First-principles data

Task: estimate the DFT (PBEsol) result for GeSc2Se2Te2 [I-4m2].
Answer: atomic volume 25 Å3/atom

Task: estimate the DFT (PBEsol) result for HfO4Ti [Pmmm].
Answer: atomic volume 11 Å3/atom

Q: What does r2SCAN meta-GGA give for PPb [P4/mmm]?
A: The calculated band-gap energy is 0.0 eV.

Task: estimate the HSE06@PBE result for ZnTe [P63mc].
Answer: calculated minimum direct energy gap 1.916 eV
In the lab, ZnTe (cubic, F-43m) shows a band gap of 2.2 eV (298 K).

Task: estimate the r2SCAN meta-GGA result for B2InP3 [R3].
Answer: effective mass of electrons 0.37 m₀

Task: estimate the r2SCAN meta-GGA result for ScGaO3 [R32].
Answer: wavenumber of the lowest-lying optical phonon at the Brillouin zone centre (negative if imaginary) 174.7 1/cm

Task: estimate the vdW-DF result for Au2Sc [I4/mmm].
Answer: atomic volume 19 Å3/atom

Q: What does DFT (PBEsol) give for CdMgTe4Zn2 [Pm] (remark: without LO-TO splitting)?
A: The highest phonon wavenumber at q = 0 (without LO–TO splitting) is 266 1/cm.